DFT results

At the HSE06 ΔSCF on r²SCAN geometries level, an O atom (neighbours Ga at 1.83 Å (which has 4 O), Zn at 1.90 Å (3 O), In at 2.10 Å (5 O); 2.88 Å from the defect) at an O vacancy (charge +2; the missing O was bonded to 2 Ga and 1 Zn; nearest metals Ga at 2.5 Å, Ga at 2.9 Å, Zn at 3.0 Å, Ga at 3.6 Å and In at 3.8 Å) in low-density amorphous InGaZnO4 (4.75 g/cm³) (remark: not checked against measurements; a learned potential made the glass; without the cell's charged background, about 0.2 eV higher per unit of positive charge) shows a core-level O 1s binding-energy shift (relative to its element's mean in the defect-free film) of 0.74 eV.